Computed values

1. monoclinic calcium lanthanum titanium oxide (CaLa₂TiO₆) (P2₁/c, #14): r2SCAN high-frequency dielectric constant ε∞ (r2SCAN) 4.70
2. rhombohedral AlSi₄C₄N (R3m, #160): r2SCAN high-frequency dielectric constant ε∞ (r2SCAN) 6.04